Sc6MgZnO2 (Fm-3m) was studied in r2SCAN+D3(BJ), where its formation energy equals -1.46 eV atom⁻¹.
cubic Ni3PdCu2Sn2 (Pn-3m, cubic) was studied in MACE-MPA-0 (machine-learned potential), where its formation energy equals -0.18 eV atom⁻¹.
When FeVO4 (P-1) is measured, the formation enthalpy is -277.72 kcal/mol (298 K). wolframite-type FeVO4 was studied in PBEsol (remark: not the ground state), where its formation energy equals -1.86 eV atom⁻¹.
Ta6FeIr (Pm-3) was studied in AM05 (remark: doubtful: it includes the strain energy of another functional's geometry), where its formation energy equals -0.27 eV atom⁻¹.
Within r2SCAN+rVV10, Zn3CdSSe2Te (Ima2) (remark: doubtful: it includes the strain energy of another functional's geometry) is found to have a formation energy of -0.71 eV atom⁻¹.
Within MACE-MPA-0 (machine-learned potential), tetragonal Mn4Ir2Co4NiPdGa4 (I-42m, tetragonal) is found to have a formation energy of -0.30 eV atom⁻¹.
Within WC, tetragonal AuCu4Mg4 (I4/mmm, tetragonal) (remark: doubtful: it includes the strain energy of another functional's geometry) is found to have a formation energy of -0.10 eV atom⁻¹.
hexagonal Ti2Ir2SiGe (P-6m2, hexagonal) was studied in LDA, where its formation energy equals -0.85 eV atom⁻¹.
orthorhombic SrPd2Sb (Pnma, orthorhombic) was studied in PET-OMat-S (machine-learned potential), where its formation energy equals -0.77 eV atom⁻¹.
tetragonal Sc5CuZn4 (P4/mmm, tetragonal) was studied in r2SCAN+D3(BJ)-ATM (remark: doubtful: it includes the strain energy of another functional's geometry), where its formation energy equals -0.40 eV atom⁻¹.
Within WC, La6InGe2 (P-62m) (remark: doubtful: it includes the strain energy of another functional's geometry) is found to have a formation energy of -0.54 eV atom⁻¹.
monoclinic LiRuO3 (C2/m, monoclinic) was studied in N12, where its formation energy equals -1.19 eV atom⁻¹.